Relaxed structures from a DFT study of IrF6 adsorbed on Si-terminated IrSi(011) (axes b < a < c) precovered with 5.1 F per nm²

They can include metastable forms and reference structures, such as a clean host or a free molecule. Learned potentials proposed many of the starting structures, and made any amorphous part.

A slab (F14Ir49Si48, net moment 1 μB), relaxed in rev-vdW-DF2 with the first 48 atoms held:
111
Lattice="13.176 0 0 -5.5698 11.9409 0 0 0 25" pbc="T T F"
Si 6.923 2.416 6
Si -0.296 2.818 6
Si 2.237 5.401 6
Si 8.194 5.803 6
Si -2.449 8.386 6
Si 3.507 8.788 6
Si 6.04 11.371 6
Si -1.179 11.774 6
Ir 0.398 0.6 6.788
Ir 4.62 2.107 6.788
Ir 8.888 3.585 6.788
Ir -0.066 5.092 6.788
Ir 4.201 6.571 6.788
Ir 8.423 8.078 6.788
Ir -0.485 9.556 6.788
Ir 3.737 11.063 6.788
Ir 6.696 0.194 7.05
Ir 10.963 1.672 7.05
Ir 2.009 3.179 7.05
Ir 6.277 4.657 7.05
Ir -2.677 6.164 7.05
Ir 1.59 7.643 7.05
Ir 5.812 9.15 7.05
Ir -3.096 10.628 7.05
Si 2.703 0.961 7.837
Si 8.66 1.364 7.837
Si 11.193 3.947 7.837
Si 3.973 4.349 7.837
Si 6.506 6.932 7.837
Si -0.713 7.334 7.837
Si 1.82 9.917 7.837
Si 7.777 10.319 7.837
Si 12.434 0.724 8.916
Si 5.215 1.126 8.916
Si 7.747 3.709 8.916
Si 0.528 4.111 8.916
Si 3.061 6.694 8.916
Si 9.018 7.096 8.916
Si -1.625 9.68 8.916
Si 4.331 10.082 8.916
Ir 10.131 0.415 9.704
Ir 1.222 1.894 9.704
Ir 5.444 3.401 9.704
Ir 9.712 4.879 9.704
Ir 0.758 6.386 9.704
Ir 5.025 7.864 9.704
Ir -3.929 9.371 9.704
Ir 0.339 10.849 9.704
Ir 2.434 8.915 9.84
Ir 7.503 1.486 9.87
Ir -1.374 2.944 9.866
Ir 2.841 4.508 9.947
Ir 7.133 5.949 9.884
Ir -1.863 7.461 9.88
Ir -2.261 11.927 9.906
Ir 6.613 10.445 9.983
Si 3.476 2.279 10.749
Si 9.504 2.629 10.688
Si -1.167 5.229 10.696
Si 4.84 5.677 10.682
Si 7.295 8.245 10.719
Si 0.145 8.628 10.687
Si 2.631 11.19 10.652
Si -4.53 11.59 10.73
Si -3.263 8.432 11.831
Si 0.127 2.078 11.889
Si 6.105 2.452 11.891
Si 8.63 5.045 11.915
Si 1.438 5.484 11.904
Si -0.806 11.045 11.905
Si 5.288 11.266 11.993
Ir 6.834 0.225 12.419
Ir 10.931 1.784 12.445
Ir 6.262 4.786 12.445
Ir 5.401 8.675 12.355
Ir -2.515 6.208 12.458
Ir 2.167 3.299 12.601
Ir 1.564 7.738 12.564
Ir -3.125 10.734 12.579
Ir 4.169 1.319 12.74
Ir 8.359 2.802 12.703
Ir -0.516 4.284 12.706
Ir 3.757 5.981 12.729
Ir 7.977 7.279 12.691
Ir -1.021 8.779 12.685
Ir 3.248 10.293 12.734
Ir 7.553 11.875 12.719
Si 4.417 3.66 13.516
Si 9.033 0.592 13.575
Si 1.931 0.953 13.597
Si 10.369 3.926 13.569
Si -0.323 6.573 13.604
Si 0.889 9.981 13.583
Si 5.904 6.754 13.758
Si 3.515 8.146 13.792
Si 8.699 9.239 13.979
F 7.431 9.978 14.689
F 1.542 3.966 14.873
F 9.155 0.601 15.173
F 4.379 3.592 15.201
F 10.27 4.081 15.16
F -0.248 6.578 15.201
F -3.617 8.723 15.232
F 0.774 10.136 15.173
F 1.928 1.185 15.269
F 5.935 6.764 15.354
F 3.535 8.213 15.387
Ir 2.543 3.029 16.289
F 2.937 4.663 17.122
F 0.938 2.671 17.194
F 3.597 2.031 17.488

A slab (F14Ir49Si48, net moment 1 μB), relaxed in rev-vdW-DF2 with the first 48 atoms held:
111
Lattice="13.176 0 0 -5.5698 11.9409 0 0 0 25" pbc="T T F"
Si 6.923 2.416 6
Si -0.296 2.818 6
Si 2.237 5.401 6
Si 8.194 5.803 6
Si -2.449 8.386 6
Si 3.507 8.788 6
Si 6.04 11.371 6
Si -1.179 11.774 6
Ir 0.398 0.6 6.788
Ir 4.62 2.107 6.788
Ir 8.888 3.585 6.788
Ir -0.066 5.092 6.788
Ir 4.201 6.571 6.788
Ir 8.423 8.078 6.788
Ir -0.485 9.556 6.788
Ir 3.737 11.063 6.788
Ir 6.696 0.194 7.05
Ir 10.963 1.672 7.05
Ir 2.009 3.179 7.05
Ir 6.277 4.657 7.05
Ir -2.677 6.164 7.05
Ir 1.59 7.643 7.05
Ir 5.812 9.15 7.05
Ir -3.096 10.628 7.05
Si 2.703 0.961 7.837
Si 8.66 1.364 7.837
Si 11.193 3.947 7.837
Si 3.973 4.349 7.837
Si 6.506 6.932 7.837
Si -0.713 7.334 7.837
Si 1.82 9.917 7.837
Si 7.777 10.319 7.837
Si 12.434 0.724 8.916
Si 5.215 1.126 8.916
Si 7.747 3.709 8.916
Si 0.528 4.111 8.916
Si 3.061 6.694 8.916
Si 9.018 7.096 8.916
Si -1.625 9.68 8.916
Si 4.331 10.082 8.916
Ir 10.131 0.415 9.704
Ir 1.222 1.894 9.704
Ir 5.444 3.401 9.704
Ir 9.712 4.879 9.704
Ir 0.758 6.386 9.704
Ir 5.025 7.864 9.704
Ir -3.929 9.371 9.704
Ir 0.339 10.849 9.704
Ir 7.504 1.484 9.888
Ir -1.372 2.954 9.885
Ir 2.833 4.503 9.943
Ir 7.128 5.945 9.88
Ir -1.867 7.473 9.889
Ir 2.445 8.929 9.853
Ir 6.621 10.443 9.916
Ir -2.255 11.937 9.902
Si 3.493 2.287 10.746
Si 9.512 2.621 10.719
Si -1.173 5.245 10.696
Si 4.819 5.701 10.702
Si 7.251 8.241 10.707
Si 0.17 8.62 10.69
Si 2.638 11.19 10.707
Si -4.547 11.592 10.717
Si 5.257 11.372 11.843
Si 0.128 2.093 11.901
Si 6.168 2.441 11.915
Si 8.633 5.006 11.894
Si 1.452 5.536 11.904
Si -3.278 8.453 11.923
Si -0.769 11.075 11.901
Ir 6.813 0.181 12.444
Ir 6.251 4.792 12.428
Ir 10.968 1.789 12.525
Ir -2.52 6.212 12.465
Ir -3.091 10.775 12.503
Ir 2.149 3.302 12.568
Ir 1.631 7.811 12.585
Ir 5.863 9.1 12.585
Ir 4.171 1.347 12.743
Ir 8.455 2.869 12.737
Ir -0.495 4.323 12.704
Ir 7.985 7.228 12.65
Ir -0.995 8.801 12.677
Ir 7.499 11.775 12.736
Ir 3.735 5.938 12.754
Ir 3.33 10.412 12.821
Si 1.888 0.967 13.533
Si 4.419 3.65 13.516
Si 10.427 3.953 13.632
Si -0.309 6.611 13.588
Si 8.091 9.512 13.568
Si 0.931 9.975 13.619
Si 5.878 6.798 13.705
Si 3.749 8.211 13.667
Si 9.653 0.417 14.049
F 8.486 1.167 14.908
F 1.538 3.984 14.864
F 1.872 1.193 15.206
F 4.361 3.581 15.201
F 10.354 4.122 15.222
F -0.214 6.621 15.184
F 8.295 9.471 15.157
F 0.787 10.129 15.207
F 5.03 11.799 15.223
F 6.006 6.729 15.298
F 3.663 8.254 15.272
Ir 2.514 3.008 16.267
F 2.919 4.615 17.143
F 0.902 2.652 17.157
F 3.551 1.97 17.444

A slab (F14Ir49Si48, net moment 1.7 μB), relaxed in rev-vdW-DF2 with the first 48 atoms held:
111
Lattice="13.176 0 0 -5.5698 11.9409 0 0 0 25" pbc="T T F"
Si 6.923 2.416 6
Si -0.296 2.818 6
Si 2.237 5.401 6
Si 8.194 5.803 6
Si -2.449 8.386 6
Si 3.507 8.788 6
Si 6.04 11.371 6
Si -1.179 11.774 6
Ir 0.398 0.6 6.788
Ir 4.62 2.107 6.788
Ir 8.888 3.585 6.788
Ir -0.066 5.092 6.788
Ir 4.201 6.571 6.788
Ir 8.423 8.078 6.788
Ir -0.485 9.556 6.788
Ir 3.737 11.063 6.788
Ir 6.696 0.194 7.05
Ir 10.963 1.672 7.05
Ir 2.009 3.179 7.05
Ir 6.277 4.657 7.05
Ir -2.677 6.164 7.05
Ir 1.59 7.643 7.05
Ir 5.812 9.15 7.05
Ir -3.096 10.628 7.05
Si 2.703 0.961 7.837
Si 8.66 1.364 7.837
Si 11.193 3.947 7.837
Si 3.973 4.349 7.837
Si 6.506 6.932 7.837
Si -0.713 7.334 7.837
Si 1.82 9.917 7.837
Si 7.777 10.319 7.837
Si 12.434 0.724 8.916
Si 5.215 1.126 8.916
Si 7.747 3.709 8.916
Si 0.528 4.111 8.916
Si 3.061 6.694 8.916
Si 9.018 7.096 8.916
Si -1.625 9.68 8.916
Si 4.331 10.082 8.916
Ir 10.131 0.415 9.704
Ir 1.222 1.894 9.704
Ir 5.444 3.401 9.704
Ir 9.712 4.879 9.704
Ir 0.758 6.386 9.704
Ir 5.025 7.864 9.704
Ir -3.929 9.371 9.704
Ir 0.339 10.849 9.704
Ir 7.49 1.503 9.834
Ir 11.795 2.953 9.868
Ir 2.816 4.494 9.87
Ir 7.101 5.924 9.92
Ir -1.867 7.468 9.872
Ir 2.435 8.931 9.888
Ir 6.631 10.46 9.886
Ir -2.251 11.931 9.91
Si 3.572 2.285 10.693
Si 9.469 2.628 10.666
Si -1.185 5.243 10.694
Si 7.305 8.239 10.688
Si 0.122 8.619 10.707
Si 2.613 11.256 10.682
Si -4.55 11.594 10.719
Si 4.822 5.582 10.76
Si 0.103 2.067 11.917
Si 8.56 5.052 11.902
Si 1.373 5.496 11.903
Si 3.934 8.058 11.916
Si -3.285 8.46 11.92
Si -0.765 11.079 11.907
Si 5.228 11.433 11.915
Ir 10.942 1.837 12.436
Ir 2.136 3.228 12.402
Ir -2.545 6.222 12.448
Ir 6.797 0.264 12.547
Ir 1.569 7.833 12.476
Ir 5.977 9.202 12.479
Ir -3.091 10.785 12.504
Ir 6.224 4.664 12.607
Ir 4.196 1.37 12.75
Ir 8.399 2.86 12.744
Ir -0.531 4.299 12.706
Ir 7.965 7.257 12.68
Ir -1.017 8.831 12.72
Ir 3.27 10.265 12.666
Ir 7.491 11.782 12.736
Ir 3.648 5.839 12.754
Si 9.084 0.578 13.57
Si 1.909 0.982 13.587
Si 4.175 3.663 13.585
Si 10.364 3.978 13.589
Si -0.369 6.601 13.579
Si 5.71 6.894 13.577
Si 8.17 9.545 13.593
Si 0.979 9.987 13.59
Si 6.269 2.317 13.654
F 2.64 6.156 14.956
F 9.275 0.54 15.159
F 1.851 1.104 15.18
F 10.284 4.107 15.181
F -0.325 6.637 15.172
F 5.631 7.066 15.165
F 8.33 9.498 15.185
F 0.928 10.096 15.185
F 6.335 2.283 15.263
F 3.972 3.692 15.273
F 1.157 3.954 15.28
Ir 2.499 4.785 16.369
F 3.911 5.604 17.285
F 1.228 5.773 17.321
F 2.381 3.402 17.634

A slab (F14Ir49Si48, net moment 1.2 μB), relaxed in rev-vdW-DF2 with the first 48 atoms held:
111
Lattice="13.176 0 0 -5.5698 11.9409 0 0 0 25" pbc="T T F"
Si 6.923 2.416 6
Si -0.296 2.818 6
Si 2.237 5.401 6
Si 8.194 5.803 6
Si -2.449 8.386 6
Si 3.507 8.788 6
Si 6.04 11.371 6
Si -1.179 11.774 6
Ir 0.398 0.6 6.788
Ir 4.62 2.107 6.788
Ir 8.888 3.585 6.788
Ir -0.066 5.092 6.788
Ir 4.201 6.571 6.788
Ir 8.423 8.078 6.788
Ir -0.485 9.556 6.788
Ir 3.737 11.063 6.788
Ir 6.696 0.194 7.05
Ir 10.963 1.672 7.05
Ir 2.009 3.179 7.05
Ir 6.277 4.657 7.05
Ir -2.677 6.164 7.05
Ir 1.59 7.643 7.05
Ir 5.812 9.15 7.05
Ir -3.096 10.628 7.05
Si 2.703 0.961 7.837
Si 8.66 1.364 7.837
Si 11.193 3.947 7.837
Si 3.973 4.349 7.837
Si 6.506 6.932 7.837
Si -0.713 7.334 7.837
Si 1.82 9.917 7.837
Si 7.777 10.319 7.837
Si 12.434 0.724 8.916
Si 5.215 1.126 8.916
Si 7.747 3.709 8.916
Si 0.528 4.111 8.916
Si 3.061 6.694 8.916
Si 9.018 7.096 8.916
Si -1.625 9.68 8.916
Si 4.331 10.082 8.916
Ir 10.131 0.415 9.704
Ir 1.222 1.894 9.704
Ir 5.444 3.401 9.704
Ir 9.712 4.879 9.704
Ir 0.758 6.386 9.704
Ir 5.025 7.864 9.704
Ir -3.929 9.371 9.704
Ir 0.339 10.849 9.704
Ir 7.481 1.492 9.833
Ir 11.79 2.954 9.873
Ir 2.818 4.488 9.873
Ir 7.105 5.928 9.913
Ir -1.877 7.454 9.873
Ir 2.451 8.96 9.91
Ir 6.622 10.459 9.896
Ir -2.252 11.93 9.9
Si 9.461 2.626 10.623
Si 3.599 2.268 10.701
Si -1.191 5.233 10.717
Si 4.847 5.568 10.712
Si 7.298 8.238 10.702
Si 0.125 8.617 10.667
Si 2.603 11.278 10.72
Si -4.545 11.591 10.692
Si 0.077 2.076 11.889
Si 8.528 5.053 11.88
Si 1.342 5.444 11.9
Si 3.929 8.017 11.907
Si -3.334 8.424 11.917
Si -0.781 11.06 11.919
Si 5.17 11.415 11.932
Ir 10.954 1.823 12.364
Ir 2.135 3.19 12.382
Ir 1.551 7.769 12.433
Ir -2.566 6.191 12.466
Ir 5.953 9.188 12.501
Ir -3.114 10.762 12.48
Ir 6.817 0.219 12.622
Ir 6.188 4.679 12.598
Ir -1.063 8.777 12.65
Ir 8.423 2.895 12.667
Ir -0.549 4.29 12.746
Ir 3.604 5.798 12.658
Ir 7.931 7.243 12.704
Ir 3.249 10.193 12.693
Ir 7.467 11.777 12.686
Ir 4.206 1.353 12.773
Si 1.886 0.967 13.485
Si 6.288 2.342 13.608
Si 4.153 3.669 13.598
Si 10.332 3.968 13.594
Si -0.359 6.6 13.58
Si 5.639 6.876 13.571
Si 8.148 9.539 13.591
Si 0.909 9.842 13.569
Si 3.02 11.931 14.251
F 9.89 0.932 14.573
F 1.791 1.141 15.162
F 6.39 2.362 15.22
F 0.984 3.885 15.179
F 10.27 4.016 15.193
F -0.241 6.633 15.172
F 5.51 7.036 15.161
F 8.305 9.518 15.186
F 0.737 9.865 15.159
F 3.908 3.731 15.269
F 2.558 11.66 15.746
Ir 2.185 2.921 16.345
F 3.442 1.889 17.291
F 0.721 2.27 17.317
F 2.456 4.451 17.389

A slab (F14Ir49Si48, net moment 1.3 μB), relaxed in rev-vdW-DF2 with the first 48 atoms held:
111
Lattice="13.176 0 0 -5.5698 11.9409 0 0 0 25" pbc="T T F"
Si 6.923 2.416 6
Si -0.296 2.818 6
Si 2.237 5.401 6
Si 8.194 5.803 6
Si -2.449 8.386 6
Si 3.507 8.788 6
Si 6.04 11.371 6
Si -1.179 11.774 6
Ir 0.398 0.6 6.788
Ir 4.62 2.107 6.788
Ir 8.888 3.585 6.788
Ir -0.066 5.092 6.788
Ir 4.201 6.571 6.788
Ir 8.423 8.078 6.788
Ir -0.485 9.556 6.788
Ir 3.737 11.063 6.788
Ir 6.696 0.194 7.05
Ir 10.963 1.672 7.05
Ir 2.009 3.179 7.05
Ir 6.277 4.657 7.05
Ir -2.677 6.164 7.05
Ir 1.59 7.643 7.05
Ir 5.812 9.15 7.05
Ir -3.096 10.628 7.05
Si 2.703 0.961 7.837
Si 8.66 1.364 7.837
Si 11.193 3.947 7.837
Si 3.973 4.349 7.837
Si 6.506 6.932 7.837
Si -0.713 7.334 7.837
Si 1.82 9.917 7.837
Si 7.777 10.319 7.837
Si 12.434 0.724 8.916
Si 5.215 1.126 8.916
Si 7.747 3.709 8.916
Si 0.528 4.111 8.916
Si 3.061 6.694 8.916
Si 9.018 7.096 8.916
Si -1.625 9.68 8.916
Si 4.331 10.082 8.916
Ir 10.131 0.415 9.704
Ir 1.222 1.894 9.704
Ir 5.444 3.401 9.704
Ir 9.712 4.879 9.704
Ir 0.758 6.386 9.704
Ir 5.025 7.864 9.704
Ir -3.929 9.371 9.704
Ir 0.339 10.849 9.704
Ir 7.501 1.512 9.852
Ir 11.793 2.947 9.886
Ir 2.819 4.496 9.878
Ir 7.104 5.929 9.913
Ir -1.868 7.464 9.89
Ir 2.435 8.932 9.891
Ir 6.634 10.463 9.897
Ir -2.25 11.932 9.911
Si 3.588 2.276 10.695
Si 9.47 2.64 10.706
Si -1.2 5.242 10.73
Si 4.849 5.576 10.711
Si 7.306 8.24 10.709
Si 0.119 8.618 10.701
Si 2.612 11.261 10.689
Si -4.543 11.595 10.724
Si 8.536 5.083 11.837
Si 0.054 2.123 11.919
Si 1.336 5.465 11.889
Si 3.93 8.074 11.921
Si -3.29 8.444 11.92
Si -0.742 11.096 11.915
Si 5.244 11.448 11.905
Ir 10.905 1.776 12.446
Ir 2.157 3.201 12.389
Ir -2.567 6.202 12.535
Ir 1.57 7.808 12.467
Ir 5.969 9.215 12.498
Ir -3.07 10.782 12.51
Ir 6.825 0.284 12.582
Ir 6.214 4.689 12.595
Ir -0.514 4.399 12.746
Ir 3.619 5.824 12.653
Ir 7.945 7.272 12.715
Ir -1.015 8.832 12.717
Ir 3.277 10.283 12.676
Ir 7.516 11.795 12.746
Ir 4.237 1.39 12.765
Ir 8.465 2.934 12.82
Si 1.915 1.003 13.502
Si 9.086 0.58 13.62
Si 4.168 3.704 13.599
Si -0.375 6.645 13.647
Si 5.652 6.892 13.566
Si 8.175 9.555 13.601
Si 0.992 9.966 13.584
Si 6.303 2.37 13.665
Si 9.903 4.439 14.058
F 11.062 3.686 14.916
F 9.28 0.519 15.208
F 1.843 1.188 15.181
F 1.07 3.945 15.183
F 8.991 5.077 15.219
F -0.227 6.688 15.238
F 5.518 7.046 15.155
F 8.341 9.524 15.195
F 0.942 10.073 15.181
F 6.336 2.329 15.275
F 3.943 3.779 15.273
Ir 2.239 2.968 16.363
F 3.486 1.933 17.317
F 0.772 2.329 17.336
F 2.514 4.497 17.408

A slab (F14Ir49Si48, net moment 1.6 μB), relaxed in rev-vdW-DF2 with the first 48 atoms held:
111
Lattice="13.176 0 0 -5.5698 11.9409 0 0 0 25" pbc="T T F"
Si 6.923 2.416 6
Si -0.296 2.818 6
Si 2.237 5.401 6
Si 8.194 5.803 6
Si -2.449 8.386 6
Si 3.507 8.788 6
Si 6.04 11.371 6
Si -1.179 11.774 6
Ir 0.398 0.6 6.788
Ir 4.62 2.107 6.788
Ir 8.888 3.585 6.788
Ir -0.066 5.092 6.788
Ir 4.201 6.571 6.788
Ir 8.423 8.078 6.788
Ir -0.485 9.556 6.788
Ir 3.737 11.063 6.788
Ir 6.696 0.194 7.05
Ir 10.963 1.672 7.05
Ir 2.009 3.179 7.05
Ir 6.277 4.657 7.05
Ir -2.677 6.164 7.05
Ir 1.59 7.643 7.05
Ir 5.812 9.15 7.05
Ir -3.096 10.628 7.05
Si 2.703 0.961 7.837
Si 8.66 1.364 7.837
Si 11.193 3.947 7.837
Si 3.973 4.349 7.837
Si 6.506 6.932 7.837
Si -0.713 7.334 7.837
Si 1.82 9.917 7.837
Si 7.777 10.319 7.837
Si 12.434 0.724 8.916
Si 5.215 1.126 8.916
Si 7.747 3.709 8.916
Si 0.528 4.111 8.916
Si 3.061 6.694 8.916
Si 9.018 7.096 8.916
Si -1.625 9.68 8.916
Si 4.331 10.082 8.916
Ir 10.131 0.415 9.704
Ir 1.222 1.894 9.704
Ir 5.444 3.401 9.704
Ir 9.712 4.879 9.704
Ir 0.758 6.386 9.704
Ir 5.025 7.864 9.704
Ir -3.929 9.371 9.704
Ir 0.339 10.849 9.704
Ir 7.508 1.505 9.872
Ir -1.369 2.958 9.88
Ir 2.826 4.479 9.897
Ir 7.119 5.946 9.886
Ir -1.869 7.472 9.876
Ir 2.429 8.93 9.883
Ir 6.632 10.47 9.887
Ir -2.261 11.905 9.868
Si 9.503 2.644 10.705
Si -1.188 5.263 10.693
Si 4.823 5.625 10.718
Si 7.311 8.245 10.699
Si 0.117 8.62 10.724
Si 2.623 11.231 10.691
Si -4.556 11.602 10.712
Si 3.535 2.222 10.756
Si 0.144 2.1 11.904
Si 6.058 2.498 11.948
Si 8.629 5.08 11.934
Si 1.414 5.522 11.91
Si 3.95 8.089 11.925
Si -3.261 8.475 11.928
Si -0.765 11.099 11.916
Si 5.229 11.472 11.932
Ir 2.157 3.312 12.431
Ir 6.856 0.281 12.459
Ir 10.976 1.861 12.485
Ir 6.275 4.83 12.505
Ir -2.506 6.251 12.492
Ir 1.608 7.842 12.491
Ir 5.987 9.244 12.485
Ir -3.099 10.795 12.455
Ir 8.358 2.84 12.717
Ir -0.506 4.322 12.686
Ir 3.689 5.861 12.735
Ir 7.978 7.285 12.705
Ir 3.296 10.294 12.7
Ir -0.976 8.85 12.755
Ir 7.524 11.82 12.76
Ir 4.085 1.356 12.876
Si 9.067 0.635 13.592
Si 4.371 3.66 13.635
Si 10.366 3.991 13.585
Si -0.307 6.609 13.59
Si 5.687 6.997 13.593
Si 8.162 9.56 13.594
Si 1.016 9.992 13.596
Si 1.816 0.928 13.872
F 1.33 2.234 14.756
F 4.812 0.412 14.937
F 9.233 0.602 15.184
F 4.457 3.694 15.232
F 10.278 4.131 15.178
F -0.126 6.549 15.179
F 5.598 7.133 15.186
F 8.305 9.515 15.186
F 1.115 10.036 15.187
F 2.072 0.047 15.346
F -1.762 9.865 15.344
Ir -1.774 11.47 16.396
F 3.694 1.184 17.263
F -0.22 11.02 17.337
F -2.791 10.619 17.728
